Relaxed structures from a DFT study of interstitial N at the threading mixed (a+c) dislocation in AlN (P63mc)

They can include metastable forms and reference structures, such as a clean host or a free molecule. Learned potentials proposed many of the starting structures, and made any amorphous part.

The defect in the dipole's cell (Al336N337, charge +1), relaxed in r2SCAN:
673
Lattice="18.421 -18.8895 1.8583 18.7425 18.8895 -2.6399 0 0 9.9566" pbc="T T T"
N 13.546 11.799 -1.613
N 22.895 11.662 -1.546
Al 27.481 7.246 -1.43
N 16.715 11.742 -1.429
N 19.836 11.701 -1.41
Al 25.935 9.864 -1.281
N 21.562 14.381 -1.27
N 15.316 14.496 -1.29
N 18.48 14.419 -1.218
Al 26.061 4.588 -1.071
Al 24.431 7.217 -1.095
Al 13.504 9.933 -1.103
Al 15.113 7.2 -0.977
Al 22.876 9.879 -1.003
Al 24.463 12.528 -1.022
N 20.388 17.102 -0.96
Al 23.028 4.529 -0.86
Al 18.261 7.214 -0.874
Al 21.366 7.207 -0.914
Al 16.664 9.916 -0.91
Al 19.792 9.897 -0.88
Al 15.159 12.65 -0.867
N 17.301 17.154 -0.939
Al 27.893 2.034 -0.799
Al 16.831 4.516 -0.792
Al 19.952 4.523 -0.774
Al 18.314 12.601 -0.765
Al 21.413 12.575 -0.813
Al 31.405 1.23 -0.672
Al 24.833 1.863 -0.709
Al 34.492 0.986 -0.635
Al 18.67 1.824 -0.585
Al 21.755 1.828 -0.621
Al 16.979 15.337 -0.565
Al 20.082 15.289 -0.558
N 31.877 4.691 -0.332
Al 18.906 18.015 -0.256
Al 9.437 0.456 -0.067
Al 33.41 3.707 -0.108
N 7.097 4.424 -0.005
N 30.365 -4.259 0.119
Al 6.55 0.784 0.061
Al 3.495 0.873 0.071
Al 27.184 -6.27 0.176
Al 13.173 -3.679 0.227
Al 28.619 -3.453 0.199
N 28.959 4.673 0.288
N 8.839 7.114 0.32
Al 5.43 3.544 0.395
N 27.429 7.266 0.45
N 10.375 4.278 0.493
N 10.416 9.938 0.5
Al 30.369 -6.117 0.64
N 8.715 -4.662 0.626
Al 8.619 3.437 0.612
N 25.893 9.892 0.604
Al 11.764 -6.369 0.697
Al 30.537 3.944 0.68
Al 7.195 6.215 0.711
N 11.965 7.123 0.681
N 7.171 -7.27 0.783
N 26.042 4.574 0.808
N 24.407 7.221 0.791
N 13.531 9.929 0.814
N 32.621 -1.602 0.946
Al 29.007 6.427 0.862
N 15.128 7.189 0.935
N 22.848 9.896 0.889
N 24.411 12.569 0.865
Al 10.253 -9.015 0.961
Al 10.27 -3.87 0.99
N 13.674 4.416 0.976
N 23.032 4.52 1.032
N 18.267 7.21 1.029
N 21.36 7.208 0.981
Al 27.467 9.021 1.026
N 16.669 9.922 0.998
N 19.78 9.908 1.019
N 15.172 12.667 1.049
N 27.94 1.977 1.084
N 16.85 4.497 1.115
N 19.966 4.511 1.125
Al 10.361 6.127 1.062
N 18.296 12.623 1.139
N 21.376 12.603 1.083
Al 8.743 -6.41 1.194
N 5.821 -4.57 1.167
Al 32.24 -3.416 1.158
N 31.447 1.351 1.225
N 24.846 1.85 1.187
Al 11.939 8.967 1.239
N 29.54 -0.513 1.285
N 34.503 1.026 1.269
N 12.495 1.618 1.333
N 15.598 1.768 1.314
N 18.69 1.807 1.316
N 21.773 1.813 1.279
Al 25.975 6.361 1.288
N 20.035 15.326 1.342
N 16.961 15.365 1.339
N 26.587 -0.777 1.407
Al 27.612 3.768 1.356
Al 13.555 6.257 1.439
Al 24.407 8.994 1.362
Al 13.569 11.721 1.45
N 7.791 -1.963 1.499
N 20.5 -0.898 1.514
N 23.565 -0.879 1.482
Al 12.155 3.443 1.549
Al 22.923 6.316 1.533
Al 15.091 9.005 1.498
Al 22.915 11.658 1.544
N 4.724 -1.83 1.611
N 11.315 -1.325 1.631
N 14.344 -0.99 1.631
N 17.425 -0.912 1.56
Al 34.261 -0.801 1.63
Al 24.6 3.655 1.614
Al 16.717 6.311 1.611
Al 19.838 6.315 1.636
Al 18.231 9.009 1.602
Al 21.335 8.994 1.557
Al 16.72 11.713 1.643
N 18.861 18.056 1.641
N 22.322 -14.382 1.716
N 19.204 -14.335 1.726
Al 7.383 -3.745 1.727
N 19.221 -3.607 1.74
N 22.296 -3.605 1.706
N 25.353 -3.563 1.714
Al 31.292 -0.513 1.748
Al 15.316 3.585 1.723
Al 21.539 3.621 1.739
Al 19.841 11.686 1.67
N 9.409 0.49 1.795
Al 26.445 1.05 1.823
Al 18.444 3.617 1.774
N 33.383 3.779 1.762
Al 15.382 14.447 1.775
Al 21.557 14.36 1.814
N 16.149 -14.27 1.875
N 20.93 -11.682 1.871
N 24.079 -11.73 1.936
N 22.547 -9.015 1.931
N 20.932 -6.312 1.866
N 24.059 -6.311 1.908
N 16.163 -3.63 1.854
Al 23.351 0.939 1.909
Al 29.614 1.477 1.891
Al 18.483 14.393 1.858
Al 18.841 -17.974 1.956
N 17.833 -11.643 1.964
N 19.427 -8.989 1.951
N 17.837 -6.305 1.951
Al 4.398 -3.639 1.987
N 6.558 0.825 1.95
Al 14.12 0.838 2.01
N 3.512 0.902 1.969
Al 17.186 0.902 1.986
Al 20.266 0.915 1.96
Al 33.047 1.995 2.021
N 16.34 -8.977 2.118
N 25.691 -9.026 2.063
N 27.201 -6.287 2.074
N 13.146 -3.754 2.093
N 28.398 -3.373 2.122
Al 25.139 -1.731 2.137
Al 28.187 -1.454 2.08
Al 17.3 17.127 2.138
Al 20.372 17.078 2.116
Al 20.731 -15.291 2.217
N 14.768 -11.603 2.228
N 14.774 -6.338 2.173
Al 18.997 -1.796 2.196
Al 22.066 -1.787 2.157
Al 11.168 0.526 2.18
Al 17.661 -15.254 2.293
Al 15.935 -1.821 2.276
Al 9.485 -1.487 2.335
Al 6.343 -1.012 2.284
Al 3.244 -0.919 2.345
N 5.453 3.581 2.302
Al 19.371 -12.577 2.447
Al 22.472 -12.612 2.427
N 13.265 -8.969 2.433
Al 17.724 -4.503 2.443
Al 20.78 -4.502 2.362
Al 23.852 -4.485 2.375
Al 26.863 -4.476 2.397
Al 12.893 -1.965 2.391
N 30.4 3.694 2.439
Al 20.979 -9.899 2.508
Al 19.397 -7.197 2.515
Al 22.495 -7.21 2.487
N 8.636 3.446 2.503
Al 16.316 -12.533 2.628
N 11.724 -11.59 2.645
Al 17.897 -9.876 2.609
Al 24.099 -9.929 2.56
Al 25.629 -7.21 2.609
N 11.713 -6.338 2.576
N 30.458 -6.117 2.6
Al 14.71 -4.549 2.644
N 7.225 6.236 2.621
Al 16.339 -7.2 2.681
Al 8.191 1.599 2.657
Al 5.111 1.749 2.663
Al 2.03 1.807 2.667
N 28.956 6.367 2.742
Al 27.245 -9.94 2.771
N 10.203 -8.99 2.842
N 10.142 -3.653 2.761
Al 31.953 4.596 2.779
Al 14.838 -9.85 2.865
Al 28.798 -7.112 2.916
N 27.422 8.988 2.908
Al 13.298 -12.468 3.016
Al 13.293 -7.204 2.998
N 10.416 6.134 2.985
N 8.687 -6.355 3.073
Al 11.7 -4.549 3.094
N 32.279 -3.438 3.067
Al 7.099 4.383 3.057
Al 11.787 -9.846 3.248
N 27.518 3.686 3.222
N 25.925 6.323 3.174
N 11.973 8.969 3.155
N 13.582 6.248 3.35
N 24.37 8.975 3.251
Al 10.261 -7.242 3.439
Al 30.835 -4.48 3.422
N 12.137 3.455 3.442
Al 29.085 4.627 3.414
N 22.885 6.291 3.427
Al 8.806 7.096 3.38
N 15.103 9.014 3.407
N 22.896 11.662 3.433
N 13.562 11.768 3.359
N 34.231 -0.767 3.524
N 24.54 3.613 3.506
N 16.711 6.301 3.516
N 19.814 6.299 3.536
Al 27.482 7.245 3.549
N 18.225 9.012 3.505
N 21.315 8.988 3.453
N 16.722 11.738 3.549
N 7.282 -3.658 3.592
N 31.282 -0.555 3.625
N 15.295 3.566 3.63
N 21.495 3.589 3.638
Al 10.415 4.301 3.577
Al 10.377 9.921 3.553
N 19.839 11.7 3.568
Al 8.835 -4.619 3.745
N 26.396 1.008 3.729
N 18.412 3.593 3.677
Al 11.945 7.126 3.741
Al 25.936 9.863 3.698
N 21.566 14.381 3.709
N 15.361 14.499 3.684
N 23.308 0.899 3.812
N 29.554 1.362 3.78
N 18.492 14.419 3.761
N 18.854 -17.946 3.857
Al 7.219 -7.25 3.882
N 4.33 -3.592 3.878
N 28.145 -1.446 3.945
N 14.093 0.804 3.906
N 17.152 0.869 3.885
N 20.226 0.881 3.861
N 33.031 2.044 3.904
Al 26.06 4.593 3.907
Al 24.43 7.218 3.884
Al 13.512 9.918 3.887
N 25.121 -1.768 4.047
Al 32.65 -1.639 4.03
Al 13.65 4.455 4.037
Al 15.115 7.196 4.003
Al 22.876 9.879 3.976
Al 24.463 12.528 3.957
N 20.393 17.103 4.018
N 17.314 17.156 4.042
N 20.747 -15.264 4.12
Al 28.271 -3.266 4.132
N 18.958 -1.831 4.095
N 22.034 -1.822 4.06
N 11.149 0.558 4.055
Al 23.025 4.533 4.12
Al 18.261 7.214 4.105
Al 21.365 7.208 4.065
Al 16.666 9.914 4.07
Al 19.792 9.897 4.099
Al 15.166 12.648 4.112
N 17.664 -15.225 4.188
N 15.895 -1.86 4.172
N 9.427 -1.378 4.237
N 6.284 -0.956 4.186
N 3.188 -0.872 4.245
Al 27.886 2.05 4.169
Al 16.83 4.515 4.187
Al 19.951 4.524 4.205
Al 18.317 12.601 4.214
Al 21.414 12.575 4.166
N 19.37 -12.557 4.344
N 22.486 -12.586 4.33
Al 5.838 -4.592 4.265
N 17.681 -4.533 4.336
N 20.752 -4.525 4.263
N 23.842 -4.505 4.285
N 26.867 -4.441 4.292
N 12.873 -2.02 4.27
Al 34.497 0.986 4.343
Al 31.417 1.242 4.303
Al 24.819 1.884 4.274
N 20.976 -9.89 4.408
N 19.374 -7.206 4.411
N 22.492 -7.214 4.389
Al 29.562 -0.438 4.424
Al 12.496 1.681 4.404
Al 15.581 1.796 4.389
Al 18.668 1.825 4.394
Al 21.749 1.831 4.359
Al 16.997 15.336 4.424
Al 20.088 15.29 4.422
N 16.297 -12.512 4.515
N 17.875 -9.87 4.501
N 24.118 -9.913 4.468
N 25.666 -7.19 4.52
N 14.648 -4.586 4.528
N 8.139 1.665 4.548
Al 17.373 -17.036 4.578
N 16.296 -7.216 4.57
Al 7.74 -2.038 4.599
Al 17.407 -0.889 4.639
Al 20.478 -0.879 4.594
Al 23.543 -0.857 4.563
Al 26.564 -0.707 4.552
N 1.984 1.849 4.566
N 5.068 1.798 4.562
N 31.86 4.67 4.644
N 27.278 -9.941 4.687
Al 4.698 -1.862 4.689
Al 11.286 -1.207 4.728
Al 14.33 -0.949 4.708
Al 18.914 18.016 4.724
Al 19.243 -14.368 4.808
Al 22.344 -14.41 4.79
N 14.796 -9.863 4.751
N 28.845 -7.111 4.824
Al 19.206 -3.591 4.822
Al 22.271 -3.585 4.794
Al 25.342 -3.534 4.836
N 13.245 -12.509 4.895
Al 20.944 -11.694 4.949
N 13.235 -7.234 4.882
Al 20.921 -6.3 4.942
Al 16.16 -3.605 4.941
Al 9.437 0.457 4.911
Al 33.408 3.707 4.87
Al 16.208 -14.309 4.967
Al 24.074 -11.739 5.006
Al 19.436 -8.987 5.033
Al 22.54 -9.012 5.007
Al 17.84 -6.294 5.034
Al 24.036 -6.295 4.972
N 11.614 -4.631 4.962
Al 6.551 0.784 5.039
Al 3.496 0.874 5.049
N 7.097 4.425 4.973
Al 17.866 -11.657 5.05
N 11.739 -9.875 5.129
Al 25.676 -9.012 5.133
Al 16.365 -8.977 5.208
Al 27.198 -6.176 5.156
Al 13.172 -3.679 5.205
Al 14.819 -11.631 5.324
N 10.202 -7.276 5.318
Al 14.794 -6.319 5.268
N 30.744 -4.299 5.324
N 28.969 4.651 5.277
N 8.838 7.114 5.298
Al 5.43 3.544 5.373
N 27.431 7.258 5.428
Al 13.308 -8.982 5.528
N 10.375 4.279 5.471
N 10.412 9.932 5.473
N 8.716 -4.662 5.605
N 29.253 -4.072 5.575
Al 8.619 3.438 5.59
N 25.894 9.889 5.582
Al 11.784 -11.62 5.745
Al 11.764 -6.369 5.676
Al 30.377 -6.189 5.692
Al 30.538 3.894 5.683
Al 7.195 6.215 5.69
N 11.966 7.124 5.659
N 7.171 -7.27 5.762
N 26.047 4.563 5.788
Al 29.009 6.412 5.839
N 24.41 7.217 5.77
N 13.531 9.938 5.802
N 24.411 12.567 5.844
Al 10.254 -9.016 5.94
N 32.662 -1.585 5.93
N 15.128 7.191 5.915
N 22.849 9.894 5.868
Al 10.269 -3.87 5.969
N 13.675 4.417 5.954
N 23.039 4.513 6.012
Al 10.361 6.128 6.04
N 18.269 7.21 6.008
N 21.362 7.205 5.96
Al 27.468 9.015 6.003
N 16.669 9.923 5.977
N 19.78 9.908 5.998
N 15.167 12.666 6.021
N 5.822 -4.57 6.145
N 27.942 1.953 6.055
N 16.851 4.497 6.094
N 19.969 4.509 6.104
N 18.293 12.622 6.117
N 21.375 12.602 6.062
Al 8.743 -6.41 6.173
Al 32.334 -3.399 6.214
N 34.504 1.036 6.249
N 31.438 1.368 6.198
N 24.87 1.825 6.176
Al 11.94 8.97 6.216
N 29.57 -0.537 6.279
N 12.496 1.618 6.311
N 15.6 1.767 6.293
N 18.695 1.805 6.295
N 21.783 1.807 6.259
Al 27.612 3.746 6.337
Al 25.978 6.353 6.266
Al 24.408 8.991 6.341
N 20.028 15.325 6.322
N 16.937 15.358 6.327
N 26.68 -0.846 6.441
Al 13.556 6.258 6.418
Al 13.544 11.759 6.424
N 17.329 -16.994 6.475
N 7.792 -1.963 6.477
N 17.43 -0.914 6.539
N 20.514 -0.901 6.495
N 23.599 -0.895 6.463
Al 12.156 3.443 6.528
Al 22.926 6.312 6.512
Al 15.088 9.012 6.476
Al 21.336 8.993 6.535
Al 22.914 11.657 6.522
N 4.726 -1.83 6.589
N 11.316 -1.325 6.61
N 14.346 -0.99 6.61
Al 34.283 -0.789 6.617
Al 24.609 3.64 6.597
Al 16.717 6.312 6.59
Al 19.839 6.313 6.615
Al 18.23 9.01 6.58
Al 16.712 11.718 6.618
Al 19.839 11.687 6.648
N 18.859 18.055 6.621
N 22.323 -14.38 6.694
N 19.204 -14.335 6.705
Al 7.384 -3.745 6.705
N 19.235 -3.609 6.721
N 22.337 -3.608 6.696
Al 31.326 -0.512 6.724
Al 15.317 3.585 6.702
Al 21.543 3.617 6.718
N 33.382 3.785 6.741
N 20.931 -11.681 6.849
N 20.937 -6.311 6.843
N 16.167 -3.63 6.833
N 25.507 -3.59 6.756
N 9.41 0.49 6.773
Al 26.481 1.006 6.827
Al 18.446 3.616 6.753
Al 15.322 14.445 6.757
Al 18.469 14.392 6.836
Al 21.553 14.36 6.793
Al 18.843 -17.974 6.934
N 16.147 -14.271 6.853
N 24.081 -11.725 6.915
N 17.832 -11.643 6.942
N 19.428 -8.988 6.929
N 22.55 -9.012 6.911
N 17.839 -6.306 6.929
N 24.066 -6.312 6.877
N 6.559 0.825 6.929
N 3.513 0.902 6.947
Al 20.273 0.913 6.94
Al 23.365 0.926 6.889
Al 29.591 1.404 6.865
N 25.7 -9.013 7.043
Al 4.4 -3.639 6.966
N 28.919 -3.554 6.964
Al 14.121 0.837 6.989
Al 17.189 0.902 6.965
Al 33.042 2.003 7.007
N 16.339 -8.979 7.097
N 27.237 -6.236 7.08
N 13.148 -3.755 7.072
Al 22.089 -1.79 7.141
Al 25.189 -1.753 7.132
Al 28.344 -1.66 7.067
Al 17.296 17.124 7.116
Al 20.37 17.077 7.095
Al 20.731 -15.291 7.195
N 14.763 -11.609 7.208
N 14.775 -6.339 7.152
Al 19.006 -1.797 7.175
Al 11.169 0.526 7.158
Al 17.661 -15.254 7.271
Al 20.803 -4.501 7.341
Al 15.938 -1.821 7.254
Al 9.485 -1.486 7.313
Al 6.344 -1.012 7.262
Al 3.246 -0.919 7.324
N 5.453 3.58 7.281
Al 19.371 -12.576 7.425
Al 22.473 -12.61 7.405
N 13.264 -8.971 7.412
Al 17.731 -4.503 7.421
Al 23.929 -4.492 7.352
Al 12.894 -1.965 7.37
Al 20.981 -9.897 7.486
Al 24.105 -9.921 7.536
Al 19.4 -7.195 7.493
Al 22.503 -7.204 7.463
Al 27.162 -4.419 7.53
N 8.636 3.446 7.481
N 30.407 3.705 7.452
Al 16.315 -12.534 7.607
N 11.722 -11.596 7.624
Al 17.897 -9.876 7.587
Al 25.647 -7.181 7.564
N 11.713 -6.339 7.555
N 30.43 -6.16 7.582
Al 14.712 -4.549 7.622
Al 8.191 1.599 7.635
Al 5.111 1.749 7.642
Al 2.031 1.807 7.645
N 7.225 6.236 7.599
Al 27.246 -9.939 7.749
Al 16.34 -7.201 7.659
N 10.142 -3.654 7.74
N 28.953 6.371 7.718
Al 14.836 -9.853 7.843
N 10.203 -8.992 7.821
Al 31.956 4.61 7.762
Al 28.808 -7.126 7.905
N 27.421 8.989 7.886
Al 13.291 -12.482 7.992
Al 13.293 -7.206 7.976
Al 7.099 4.382 8.035
N 10.417 6.134 7.963
N 8.687 -6.356 8.051
Al 11.7 -4.55 8.072
N 32.233 -3.435 8.081
N 11.973 8.967 8.133
Al 11.786 -9.85 8.227
Al 30.533 -4.329 8.188
N 27.517 3.669 8.202
N 25.926 6.318 8.152
N 24.37 8.974 8.229
N 13.582 6.249 8.328
Al 10.261 -7.244 8.417
N 12.138 3.455 8.42
Al 29.074 4.631 8.385
N 22.886 6.287 8.405
Al 8.806 7.095 8.359
N 15.098 9.022 8.386
N 21.315 8.987 8.431
N 34.232 -0.765 8.508
N 24.546 3.599 8.486
N 16.71 6.304 8.494
N 19.815 6.299 8.514
N 18.224 9.014 8.483
Al 10.382 9.912 8.54
N 7.281 -3.659 8.57
N 31.3 -0.548 8.594
N 15.295 3.566 8.608
N 21.497 3.586 8.616
Al 10.415 4.3 8.555
Al 8.835 -4.62 8.723
N 26.426 0.959 8.719
N 29.532 1.309 8.748
N 18.413 3.593 8.655
Al 11.947 7.125 8.719
N 18.856 -17.945 8.836
N 20.23 0.879 8.84
N 23.316 0.888 8.788
Al 7.22 -7.252 8.86
N 4.327 -3.593 8.857
N 14.094 0.804 8.884
N 17.154 0.869 8.863
N 33.022 2.046 8.888
N 22.047 -1.825 9.039
N 25.137 -1.791 9.022
N 28.25 -1.747 8.992
Al 32.645 -1.655 8.993
N 11.149 0.558 9.033
Al 13.651 4.455 9.015
N 20.747 -15.264 9.098
N 15.897 -1.86 9.15
N 18.964 -1.831 9.073
N 17.665 -15.223 9.166
Al 5.836 -4.593 9.243
N 20.769 -4.526 9.238
N 23.895 -4.519 9.249
N 12.874 -2.02 9.248
N 9.427 -1.378 9.215
N 6.284 -0.957 9.164
N 3.187 -0.873 9.224
N 19.37 -12.556 9.322
N 22.486 -12.587 9.308
N 17.687 -4.532 9.313
N 20.976 -9.889 9.385
N 24.116 -9.916 9.444
N 19.376 -7.205 9.389
N 22.495 -7.212 9.368
Al 29.567 -0.509 9.375
Al 12.497 1.681 9.382
Al 15.582 1.796 9.367
N 16.298 -12.51 9.494
N 17.876 -9.869 9.479
N 16.297 -7.214 9.548
N 25.655 -7.2 9.479
N 14.65 -4.585 9.506
N 27.119 -4.432 9.458
Al 23.562 -0.864 9.541
Al 26.637 -0.797 9.48
N 8.139 1.665 9.526
N 1.983 1.849 9.544
N 5.068 1.797 9.541
Al 17.375 -17.032 9.558
Al 7.739 -2.039 9.577
Al 17.41 -0.89 9.617
Al 20.485 -0.881 9.571
N 14.798 -9.86 9.728
N 27.278 -9.942 9.667
Al 4.697 -1.862 9.668
Al 11.287 -1.207 9.706
Al 14.331 -0.949 9.686
Al 19.244 -14.367 9.787
Al 22.344 -14.41 9.768
N 28.845 -7.129 9.82
Al 19.215 -3.591 9.798
Al 22.299 -3.591 9.759
Al 25.405 -3.545 9.784
Al 16.209 -14.306 9.946
N 13.246 -12.501 9.87
Al 20.944 -11.694 9.927
N 13.236 -7.233 9.86
Al 20.923 -6.3 9.921
N 11.615 -4.63 9.94
Al 16.164 -3.605 9.918
Al 17.867 -11.655 10.028
Al 24.073 -11.742 9.983
Al 19.437 -8.986 10.01
Al 22.54 -9.012 9.984
Al 17.842 -6.292 10.012
Al 24.039 -6.3 9.953
N 11.739 -9.874 10.108
Al 25.67 -9.023 10.107
Al 16.366 -8.975 10.186
Al 14.795 -6.318 10.246
Al 14.82 -11.627 10.3
N 10.202 -7.275 10.296
Al 13.309 -8.981 10.506
Al 11.783 -11.619 10.721
N 17.326 -16.993 11.455
